{"compound": "α-Al2O3", "space_group": "R-3c", "system": "Ba on Al's site, charge -1, Ba relaxed off the site", "method": "r²SCAN", "on-site spring constant k_min of barium in the most compliant direction [eV/Å²]": 15.6, "on-site force constant of Ba along the intermediate principal axis [eV/Å²]": 33.4, "on-site force constant of Ba along the stiffest direction [eV/Å²]": 33.4}
{"compound": "the reaction Ir(EtCp)* → Ir(cyclo[C(CHCH3)CHCHCHCH])* + H* on Si-terminated IrSi(011) (axes b < a < c)", "method": "r²SCAN+rVV10//rev-vdW-DF2", "remark": "this method puts whole depositions too far uphill", "energy change of the surface reaction, each species adsorbed on its own [eV]": -0.31}
{"compound": "monoclinic TaNi3", "system": "r²SCAN geometry, a < b < c setting", "method": "r²SCAN + SOC", "v_F (Fermi-surface average) [×10⁵ m/s]": 3.05}
{"compound": "niobium(IV) carbide", "space_group": "No. 225", "system": "vacancy-mediated migration of Al, C-site substitutional–vacancy pair, vacancy also on the C site", "method": "r²SCAN", "Bader charge on Al at the saddle point [e]": 0.79, "μ(Al) at the transition state [μB]": 0.0, "saddle-point relaxation volume [Å3]": 15.9, "closest Al-C contact in the saddle-point configuration [angstrom]": 1.94, "closest Al-Nb contact in the saddle-point configuration [angstrom]": 2.42}
{"compound": "O-deficient site (V_O) with added H close to the a-Al2O3/a-InGaZnO4 interface", "system": "depth in a-InGaZnO4 = 1.5 Å, relative to interface 1", "method": "TASK", "remark": "one site in one model; shallow levels aren't counted; the passivant doesn't stay bonded at the defect; a nearby site is lower; a lower state of another sort isn't counted", "equilibrium charge state for E_F = E_VBM of a-InGaZnO4 [e]": 3, "thermodynamically stable charge state for E_F at the a-InGaZnO4 CBM [e]": 1}
{"compound": "CaNiGa2", "space_group": "No. 63", "system": "after r2SCAN structural relaxation, unit cell with a < c < b", "method": "HSE06 + Boltzmann transport with a constant mean free path", "remark": "the same calculation in r2SCAN missed its lab check", "ordinary Hall coefficient R_0 at 295 K in a weak field parallel to a (negative for electron-like carriers) [×10⁻¹⁰ m³/C]": -0.333, "initial slope dρ_H/dB of the ordinary Hall resistivity for B ∥ b at 295 K (negative if electron-like) [×10⁻¹⁰ m³/C]": 2.83, "ordinary weak-field Hall coefficient at 295 K with the field along the c axis (negative for electron-like carriers) [×10⁻¹⁰ m³/C]": -1.05, "295 K ordinary Hall coeff. (low field, avg. over directions, − for electrons, + for holes) [×10⁻¹⁰ m³/C]": 0.479}
{"compound": "the intermediate in the aqueous oxidation of the Ge-Si bond of GeH2(OH)-SiH3 (a cluster model of SiGe) by peracetic acid", "system": "3 further explicit waters, etchant at 1 mol/L, multistep oxidation; at this point: with the bond whole", "method": "B3LYP-D4/C-PCM", "Ge–Si_LG distance (LG: leaving group) [angstrom]": 2.405}
{"compound": "rutile-type TiO2 with 1 substitutional In on the Ti sublattice and 1 interstitial H per 8-formula-unit cell", "system": "lowest-energy configuration in the search, zero-stress geometry, symmetry P1, a ≤ b along the parent rutile axes", "method": "r²SCAN+rVV10", "remark": "not checked against measurements; from finite fields, so perhaps 2-3% low", "ε_∞ along a": 5.68, "high-frequency relative permittivity ε_∞ in the b direction": 5.70, "high-frequency dielectric constant along c": 6.50}
{"compound": "(-111) face of bare monoclinic HfO2", "system": "ordered monolayer of the thiol C8H18S (R-SH → RS* + H*, R = octyl, H* on a surface anion)", "method": "BEEF-vdW on rev-vdW-DF2 geometries", "remark": "this kind of calculation missed its lab check; at one density or more, protons moved, so the layer isn't quite the equation's product", "packing density with the lower energy per molecule (2.29 vs. 4.58) [molecules/nm²]": 2.29}
{"compound": "gas-phase formation of SiHCl2OOH and HCl from SiHCl3 and H2O2 by protonolysis", "method": "PBE0-D3(BJ)//ωB97X-D3(BJ)", "ΔH of reaction at 298 K [kJ/mol]": 2.3}
{"compound": "amorphous In-Ga-Zn oxide (In:Ga:Zn = 3:1:1)", "system": "O atom (bonded to 4 In and 1 Ga; to 3 In and 1 Ga without the defect; 3.44 Å from the defect) at interstitial H (charge +1; as a hydroxyl; nearest metals In at 2.5 Å, Zn at 2.6 Å, In at 2.8 Å, In at 2.8 Å and Zn at 2.8 Å)", "method": "HSE06 on r²SCAN geometries", "remark": "such values missed their lab check; a learned potential made the glass; includes a lasting rearrangement of the glass", "¹⁷O quadrupolar coupling constant C_Q [MHz]": -2.90}
{"compound": "gaseous ZnEt2(PMe3)", "system": "name: diethyl(trimethylphosphine)zinc", "method": "ωB97M-V//ωB97X-D3(BJ)", "C 2p character of the orbital vacated on vertical ionization [%]": 77, "H 1s character of the orbital vacated on vertical ionization [%]": 10, "C 2s character of the orbital vacated on vertical ionization [%]": 6, "share of the vertical-ionization hole orbital not accounted for by the isolated atoms' occupied shells [%]": 5, "r_rms (ionized orbital, vertical ionization) [angstrom]": 2.3}